Computed values

According to r2SCAN, H diffusion along the coincidence interface between Mo (110) and the Ta-terminated (0001) face of WC-type TaN (periodic interface cell with 15:14 surface cells, 0.4° between the lattices, TaN strain 1.4% × -0.7%) (remark: this method missed its lab check; an idealized interface) has a total activation energy for diffusion along [-111] of 0.74 eV, a total activation energy for diffusion along [1-12] of 0.71 eV, an activation energy in the easiest direction minus the bulk value of 0.54 eV and a lowest grain-boundary diffusion activation energy relative to bulk, including the segregation energy of -0.29 eV.
At the RPBE//r2SCAN+rVV10 level, the reaction Ga* + 3 F* + Si(CH3)3(OCH3)(g) → GaF2(OCH3)(g) + SiF(CH3)3(g) at the added Ga atom (originally bonded to 6 F) on GaF3(01-12) with a single GaF3 unit added (cell area 2.01 nm²) (remark: r2SCAN+rVV10 missed its lab check on which materials etch) shows an energy of the overall reaction per atom removed of 0.58 eV.